RhAuIn4(101) surface in P4/mmm, 14.8 Å thick layer by HSE06 (remark: doubtful: it includes the strain energy of another functional's geometry) -> surface formation energy 0.80 J/m^2
Sr3GeN3 in R-3 by HISS -> theoretical ε(lowest unoccupied) − ε(highest occupied) 1.064 eV
MgZrRh(001) surface in Pnma, 8.2 Å thick layer by r2SCAN -> work function φ 3.43 eV
BaCaMg2P2H2 in Imma by HSE06 -> ρ_calc 3.041 g/cc, mean distance to the closest neighbouring atom 2.491 angstrom, cell parameter a 5.940 angstrom, length of lattice vector b 6.007 angstrom, c lattice constant 17.75 angstrom, average nearest-neighbor distance around Ba (CN = 4) 2.640 angstrom